alpha-Si₃N₄, P substituting for Si, on the 6c site with 4 N neighbours at a mean 1.73 Å by DD-RSH-CAM (remark: this charge state isn't settled) => minimum P–N interatomic distance in charge state +1 1.64 Å, off-center distance of the P dopant, charge state +1 0.01 Å, minimum P–N interatomic distance in charge state -1 1.67 Å, off-center distance of the P dopant, charge state -1 0.96 Å, minimum P–N interatomic distance in charge state -3 1.72 Å, off-center distance of the P dopant, charge state -3 0.87 Å
h-BN [P6₃/mmc], P substituting for B by DD-RSH-CAM (remark: this charge state isn't settled) => minimum P–N interatomic distance in charge state -1 1.69 Å, off-center distance of the P dopant, charge state -1 0.70 Å